Simulation summary

r2SCAN meta-GGA run on 180° domain wall on (100) in polar orthorhombic (Pca21) ZrO₂, at +1% equibiaxial strain across the polar axis, tetragonal pattern retained and polar layers in register (remark: not checked against measurements) finished: domain-wall energy = 165.6 mJ/m², barrier to translate the whole wall by one step with each O remaining in its original cation tetrahedron = 73.7 mJ/m², polarisation jump ΔP across the wall, oxygen not leaving its cation tetrahedron = 94.6 μC/cm2
r²SCAN+rVV10 run on the 180° domain wall on (010) in polar orthorhombic (Pca21) Hf0.5Zr0.5O2, with the tetragonal pattern reversed and the polar layers in register, which is locally Pbca, cations ordered in planes that alternate along a (remark: not checked against measurements) finished: domain-wall energy = -30.5 mJ/m², barrier to translate the whole wall by one step with each O remaining in its original cation tetrahedron = 562.1 mJ/m², field that eliminates the Peierls barrier for rigid wall motion at 0 K, with oxygen retained in its cation tetrahedron = 37 MV/cm, polarisation jump ΔP across the wall, oxygen not leaving its cation tetrahedron = 108.0 μC/cm2, dilatation normal to the domain wall = -3 pm
r2SCAN meta-GGA run on 180° domain wall on (100) in polar orthorhombic (Pca21) HfO₂, with the tetragonal pattern reversed and the polar layers in register (remark: not checked against measurements) finished: domain-wall energy = 290.7 mJ/m², barrier for the whole wall to move one step with oxygen crossing the cation plane = 28.5 mJ/m², change in polarization across the wall, with oxygen crossing the cation plane = 138.7 μC/cm2